Simulation summary

Crystal; Space group; Case; Theory; Remark; Result
Ir6RuFe; Cmmm, no. 65; -; mBEEF; not the ground state; "electronic DOS in a window of about ±0.4 eV centered on the Fermi energy 0.832 states/eV per atom; spin polarization P close to the Fermi level 0.33 %; highest spin moment of any atom 3.144 μ_B"
Rh2AgZn3; P4/mmm; -; LDA; -; electronic DOS in a window of about ±0.2 eV centered on the Fermi energy 0.235 states/eV per atom
Zn2BeMgS4; P3m1, no. 156; -; PBEsol; -; cell volume per atom 18.7 Å^3/atom
PtLaSbO6; P312, no. 149; -; GW (G₀W₀@HSE06); -; calculated minimum direct band gap 5.174 eV
Cu8Ag; I4/mmm, no. 139; +2.4% (001) biaxial strain; PBEsol; without LO-TO splitting; top zone-centre optical mode 254 cm^-1
SnNi; P2_13, no. 198; -; HSE12s; -; calculated bandgap energy 0.00 eV
Ba2Cu2HfSeS4; C2/m; -; SOGGA; -; excess enthalpy over a mechanical mixture of C2/m Ba2Cu2HfS5 and C2/m Ba2Cu2HfSe5 12.52 meV atom⁻¹
LaGa6; P4/mmm; -; HSE06; -; E_f -0.42 eV per atom